Calculated properties

ωB97M-V//r²SCAN+rVV10 run on fluorinated monoclinic HfO2(-111), with 18.3 F per nm², reaction Hf* + 4 F* + 2 H2(g) → Hf vacancy + HfH2F2(g) + 2 HF(g) at a top Hf atom (originally bonded to 6 F; already out on the surface, 6.3 Å from its lattice site), in a rebuilt form of the surface, 1.31 nm² cell (remark: r2SCAN+rVV10 missed its lab check on which materials etch; the surface has many rebuilt forms, and lower ones may exist; the surface is metastable, as it has a lower form) finished: total reaction energy per atom removed = 6.78 eV
r²SCAN molecular dynamics run on initially clean a-InGaZnO₄ carrying 7.7 HCl per square nanometre, recoil ejection of GaCl from the surface, kick along the outward normal to the group GaCl as a whole with ligands that it shared with its neighbours, which has 3 Ga-O, 1 Ga-Cl and 1 Cl-Zn bonds to the surface and whose Ga lies 4.11 Å below the highest atom, 1.16 nm² cell at 0 K, one trajectory after a recoil of 12.54 eV, the departing fragment being the kicked atoms with any ligands that hung on them, less any that have broken away (remark: may be off, as the trajectory didn't conserve energy well; a learned potential made the glass) finished: height gained by the departing fragment at t = 111.8 fs = 3.52 Å, height gained by the departing fragment at t = 137.9 fs = 4.01 Å, height gained by the departing fragment at t = 172.87 fs = 4.50 Å, height gained by the departing fragment at t = 219.51 fs = 5.00 Å, height gained by the departing fragment at t = 272.73 fs = 5.50 Å, height gained by the departing fragment at t = 328.76 fs = 6.00 Å
r²SCAN molecular dynamics run on self-supported h-BN sheet one atomic layer thick, one impact of a neutral 25 eV Ar atom, incident along the normal, aimed at a point 0.1 Å from the middle of the widest gap between the top atoms, on a line that passes 1.35 Å from N at the top and 1.38 Å from B at the top, slab at 0 K, depths below the host's highest atom, negative above it (remark: one trajectory, not a mean) finished: ΔE_pot(t = 75.9 fs) = 9.83 eV, ΔE_pot(t = 100.5 fs) = 14.24 eV, ΔE_pot(t = 142.5 fs) = 10.13 eV
r²SCAN run on a-In-Ga-O (cation ratio In:Ga = 1:5), O atom (bonded to 1 In and 2 Ga at 1.85 to 2.25 Å), melt-quench model no. 4, without defects (remark: such values missed their lab check; a learned potential made the glass) finished: electric quadrupole coupling constant C_Q of the O-17 nucleus = 3.62 MHz, quadrupolar asymmetry parameter ηQ = 0.52
r²SCAN+rVV10//rev-vdW-DF2 run on reaction Zn(C2H5)2* → Zn(C2H5)* + C2H5* on Ir(111) precovered with 2.5 Me-amd per nm², 1.61 nm² cell, Me-amd: N,N'-dimethylacetamidinate (remark: the same calculation in rev-vdW-DF2 missed its lab check on clean surfaces' barriers; an adsorbed state may be short-lived; the saddle is mainly another motion than the bond's breaking) finished: activation energy from the adsorbed reactant = 0.04 eV
HISS run on F_O defect in a-In-Zn-O (In/Zn = 1/2), O site originally coordinated by three Zn atoms at 1.86, 1.90 and 1.90 Å (remark: a learned potential made the glass; not checked against measurements; one site in one model) finished: Fermi level, counted upwards from the conduction band minimum, at which the ion takes two electrons and parts into a neutral O vacancy and a distant ion (charge +1) = 0.21 eV
optB86b-vdW on r²SCAN geometries run on Al₂Pt in No. 225, Ta solute, Δμi ≤ 0 and vacancy E_f ≥ 0 as the only bounds on the rich limits, no limits from other compounds (remark: the same calculation in r2SCAN missed its lab check) finished: equilibrium activation energy for diffusion by the Al vacancy mechanism, relative to its most stable site (Pt-rich limit) = 2.22 eV, activation energy for Al-vacancy-mediated diffusion at equilibrium under Al-rich conditions, referenced to the most stable site = 3.54 eV
r²SCAN with HSE06 band edges run on Al₇BN₈ in No. 8, Pt_Al defect, ordered alloy, Wyckoff position 4b, coordinated by 4 N at an average distance of 1.90 Å (remark: such peaks were too low in GaN) finished: emission maximum assuming radiative hole capture by a center of charge -1 = 1.73 eV
r²SCAN+rVV10 run on α-cristobalite SiO2(101) with 4.9 single silanols per nm², In atom (in C4H10InO3; bonded to O and C, and to 2 O of the surface) of the adsorbed product of the step O-InEt2* + O3 → O-InEt(OOOEt)* (earlier: InEt3 binds at O-H and loses Et as C2H6), coverage 0.61 per nm² (remark: the product may have lower forms) finished: bond distance R(In–O) = 2.10 Å, bond distance R(In–C) = 2.14 Å, shortest In(adsorbate)–O(surface) bond length = 2.06 Å, longest adsorbate–surface In–O bond = 2.37 Å, z coordinate relative to the highest non-hydrogen atom of the slab without adsorbate = 1.2 Å
r²SCAN+rVV10 run on bare silicon (001) surface with a 2×1 reconstruction, band of the Ge-N stretch of NH2 bonded to Ge (mixed with the wag of NH2 bonded to Ge; one mode per cell) at the reacting site after the step NH3(g) → NH2* + H* (at neighbouring atoms of two dimers in one row (bare Ge and bare Ge)), computational cell 2.4 nm² in area (remark: the product may have lower forms) finished: harmonic frequency = 574 cm^-1
LAK on r²SCAN geometries run on amorphous In-Ga-Zn oxide (In:Ga:Zn = 3:2:1), In atom (bonded to 6 O; 2.74 Å from the defect) at an O vacancy holding two H (charge +2; as one H on metal and a hydroxyl; the missing O was bonded to 1 In, 1 Ga and 1 Zn; nearest metals Zn at 1.9 Å, Ga at 1.9 Å, In at 2.3 Å, Ga at 3.3 Å and In at 3.7 Å) (remark: such values missed their lab check, which had only other elements; a learned potential made the glass) finished: ¹¹⁵In quadrupolar coupling constant C_Q = -289 MHz
GGA-PBEsol run on β-Si3N4(10-10) with 4.5 NH2 and 4.5 NH per nm², band of the N-H stretch of NH bonded to two Si (5 modes per cell) at the reacting site before the step N-H* + HfCl4 → N-HfCl3* + HCl, 1.3 nm² cell (remark: not checked against measurements; rough, from few k-points) finished: infrared intensity per cell, sum of the two in-plane polarizations = 380 km/mol
r²SCAN ΔSCF run on wurtzite GaN, Zn_Ga-Beᵢ complex, charge +1, atom: Zn with 4 N at 1.91 to 2.16 Å and 1 Be at 2.23 Å, part of the defect (remark: such values missed their lab check, which had only other elements) finished: Zn 2p core-level binding energy shift relative to substitutional Zn on the Ga site in charge state -1 = 1.57 eV, initial-state Zn 2p binding-energy shift with respect to the Zn_Ga defect with charge -1 = 1.70 eV, final-state contribution to the Zn 2p core-level shift relative to Zn on the Ga site in charge state -1 = -0.13 eV
r²SCAN run on Na-substituted ZnTe (F-43m, 3.12% Na occupancy on the Zn site, 5.6×10²⁰ cm⁻³), non-SOC calculation, ordered array of charge-neutral dopants, undoped r2SCAN+rVV10 cell parameters (remark: not checked against measurements) finished: depth of the Fermi level below the VBM (pristine host, same hole density, compensating jellium) = 0.160 eV
RPBE//r²SCAN+rVV10 run on bare Al(111), reaction BCl3 → BCl2* + Cl* (dissociative adsorption), 1.10 nm² cell (remark: not checked against measurements) finished: reactant adsorption energy (negative if bound) = 0.30 eV, E_rxn (product vs. separated reactants) = 0.15 eV, E_rxn at the most stable site found (product vs. separated reactants) = 0.01 eV
ωB97M-V/SMD//B3LYP-D4 run on water-induced Si–Si bond scission in the SiH(SiH₃)₂-SiH₃ cluster model of silicon in aqueous solution, neat H₂O, direct path not via an adduct, 4 added explicit H₂O (remark: this method missed its lab check; the change with temperature is unreliable) finished: maximum Gibbs energy rise from the reactants or any minimum to a later transition state at 80 °C = 156.7 kJ mol⁻¹, log10 of the per-bond transition state theory rate in s⁻¹ at 80 °C in pure H2O = -10.3, maximum Gibbs energy rise from the reactants or any minimum to a later transition state at 160 °C = 170.9 kJ mol⁻¹, log10 of the per-bond transition state theory rate in s⁻¹ at 160 °C in pure H2O = -7.7
HSE06 on r²SCAN geometries run on GaAlAs2 (P-4m2) with Te on 6.25% of the As sites (1.4×10²¹ cm⁻³), ordered alloy, periodic array of neutral dopants, at the undoped r2SCAN lattice, no spin-orbit coupling (remark: not checked against measurements) finished: doped-to-undoped band velocity ratio at the Fermi surface, corrected for supercell band folding = 0.99, spectral weight retained by the unfolded band at EF = 98 %, fraction of the band's weight on tellurium at the Fermi surface = 4.1 %, projected weight of the undoped band on the atom to be replaced, at the Fermi surface = 2.5 %
TASK run on substitutional N on an O site with added H near the amorphous HfO₂/amorphous InGa₃Zn₂O₈ interface, at a depth of 0.6 Å in amorphous InGa₃Zn₂O₈ from interface 1 (remark: one site in one model; a metastable level in HSE06; the glass itself may hold the carrier; the passivant doesn't stay bonded at the defect; the same calculation in HSE06 missed its lab check) finished: Fermi level above the amorphous InGa₃Zn₂O₈ VBM at which charge states +1 and 0 have equal formation energy = 0.22 eV
r²SCAN+rVV10 run on amorphous hydrogenated silicon with 10 at.% hydrogen content (simulated as H₁₂Si₁₀₈), reaction Si-Si + H2S → Si-SH + H-Si of one molecule with one Si-Si bond, at one 2.35 Å bond picked for a low transition state, with the attacked Si bonded to 4 Si, and the leaving Si to 4 Si at angles of 99°, 104° and 119° to the bond, before the molecule comes (remark: a learned potential made the glass) finished: Bader charge on the attacked Si atom = -0.11 e, q_Bader(leaving Si) = 0.11 e
ωB97M-V/SMD//B3LYP-D4 run on Si-Si bond cleavage in Si(SiH₃)(OH)₂-SiH₃ (a cluster model of silicon) by OH⁻ in aqueous solution, cluster-continuum, 1 added explicit waters, etchant at 1 M, addition–elimination via an adduct (remark: this method missed its lab check; with so few waters the separated reactants lie too high, so the etchant seems too reactive) finished: G_rel of the product complex (25 °C, reference: infinitely separated reactants) = -142.5 kJ mol⁻¹
r²SCAN run on additional molybdenum atom in the amorphous GeS₂ matrix, charge state q = +4, lowest-energy site per supercell, averaged over supercells (remark: this method missed its lab check; a learned potential made the glass; the guest binds to a flaw of the glass in some cells) finished: NN distance around Mo = 2.12 Å
r²SCAN+rVV10 run on 4H-SiC(112̄0) with 11.2 HCl nm⁻² adsorbed on the initially clean surface, reaction HCl(g) → HCl(surface, split or whole), periodic surface cell, 1.07 nm² in area (remark: this method missed its lab check on metals; a rebuilt layer, which a real surface needn't reach) finished: average ΔE of reaction over the coverage range from zero to the present coverage = -2.51 eV, average reaction energy from 7.5 per nm² to this coverage = -0.54 eV
DD-r²SCAN run on rutile (O₂Ti), Rh_Ti defect, M_tot = 1 μ_B at q = 0, M_tot = 0 μ_B at q = -1 (remark: depends on the cell's size; the host also self-traps holes; such barriers missed their lab check, and real ones can be far lower) finished: classical barrier to hole trapping by the defect in charge state -1, from configuration-coordinate curves = 0.17 eV, ΔEb for h⁺ capture (Marcus), initial charge state -1 = 0.15 eV
GGA-PBEsol run on hydroxylated monoclinic ZrO2(001), with 7.5 bridging OH per nm², band of the bend of OH bonded to two Zr (the 2nd highest in wavenumber of 4 such; one mode per cell) at the reacting site after the step O-H* + MoO2Cl2 → O-MoO2Cl* + HCl, 1.1 nm² cell (remark: not checked against measurements; the product may have lower forms; rough, from few k-points) finished: infrared intensity per cell, sum of the two in-plane polarizations = 140 km/mol
r²SCAN run on a-In-Zn-O (cation ratio In:Zn = 5:1), O atom (bonded to 4 In; 3.83 Å from the defect) at interstitial H (charge -1; as H on metal; nearest metals In at 1.7 Å, In at 1.8 Å, In at 2.7 Å, Zn at 3.4 Å and Zn at 3.6 Å) (remark: such values missed their lab check; a learned potential made the glass; usually not the lowest form at this charge) finished: electric quadrupole coupling constant C_Q of the O-17 nucleus = 2.61 MHz, quadrupolar asymmetry parameter ηQ = 0.42
BEEF-vdW on rescaled rev-vdW-DF2 geometries run on (110) face of molybdenum with one hydrogen atom incorporated substitutionally in its first atomic layer, including vacancy formation, with H sitting at the side of the vacancy (remark: the same calculation in rev-vdW-DF2 missed its lab check on pure metals; metastable, as the impurity lies lower away from the site) finished: substitutional formation energy of H on the Mo site relative to ½ H₂(g) and bulk Mo = 0.94 eV, segregation energy E_seg with respect to the same type of site at a depth of 4.4 Å (negative if this site is favoured) = -1.80 eV
RPBE//r²SCAN+rVV10 run on hydroxylated wurtzite ZnO(0001) (5.6 bridging OH nm⁻²), reaction O-H* + GaEt3 → O-GaEt2* + C2H6 (first ligand exchange), slab model with a 1.08 nm² lateral cell (remark: r2SCAN+rVV10 missed its lab check on barriers; the polar slab has an unscreened field) finished: apparent activation energy (TS relative to the separated reactants) = 0.54 eV, ΔE‡_rev, largest rise from a minimum to a saddle = 1.50 eV
r²SCAN run on In-Ga-Zn oxide (amorphous, 4:1:1 metal atomic ratio), Ga atom (bonded to 4 O; 3.65 Å from the defect) at interstitial H (charge -1; as H on metal; nearest metals Zn at 1.8 Å, In at 1.8 Å, Zn at 3.2 Å, Ga at 3.4 Å and Ga at 3.7 Å) (remark: not checked against measurements; a learned potential made the glass; usually not the lowest form at this charge; includes a lasting rearrangement of the glass; without the cell's charged background, about 0.2 eV higher per unit of positive charge; with the core hole its sign may differ) finished: initial-state Ga 1s binding energy relative to the average for gallium in the defect-free film = -0.11 eV, Ga 1s binding energy shift in the initial-state approximation, relative to the same atom without the defect = 0.10 eV
LAK on r²SCAN geometries run on In-Ga-Zn oxide (amorphous, 2:1:2 metal atomic ratio), Ga atom (bonded to 5 O; 3.85 Å from the defect) at an O vacancy holding one H (charge +1; as H on metal; the missing O was bonded to 1 Ga and 3 Zn; nearest metals Zn at 2.0 Å, Zn at 2.2 Å, Ga at 2.3 Å, Zn at 2.7 Å and Zn at 3.3 Å) (remark: such values missed their lab check; a learned potential made the glass) finished: quadrupole interaction constant C_Q of the ⁷¹Ga nucleus = -13.8 MHz
RPBE//rev-vdW-DF2 run on surface reaction cyclo[CH(SiCl₃)CHCHCHCH](ads) → Cp(ads) + SiCl₃(ads) on Si-terminated HfSi(210) (b < c < a setting) finished: apparent activation energy relative to the gas-phase reactant = 0.88 eV
r²SCAN+rVV10 run on Ruddlesden-Popper Sr₄Ti₃O₁₀ supercell (2 f.u.) containing 1 K on the Sr sublattice and 1 Ta on the Ti sublattice, lowest-energy ordering found, relaxed to zero stress, SG C2, in-plane axes of the ideal Ruddlesden-Popper cell labeled a ≤ b (remark: this method missed its lab check) finished: frequency of the a-polarised soft phonon = 133 cm^-1, soft-mode frequency ωs in the b direction = 133 cm^-1, frequency of the soft mode polarized along c = 240 cm^-1, soft-mode share of the a-axis lattice permittivity = 0.50, relative contribution of the soft mode to the lattice dielectric constant along b = 0.33, proportion of the ionic dielectric response along c arising from the soft phonon = 0.12
ωB97X-D3(BJ) run on reaction of VOCl₃ with H₂O₂ to form VO(OOH)Cl₂ and HCl in the gas phase finished: R_V–Cl (reacting bond in reactant 1) = 2.12 Å, MBO of the reacting V–Cl bond in reactant 1 = 1.12, Hirshfeld charge of V in the first reactant = 0.45 e, reacting H-O bond distance in reactant 2 = 0.97 Å, H-O Mayer BO (reacting bond, reactant 2) = 0.98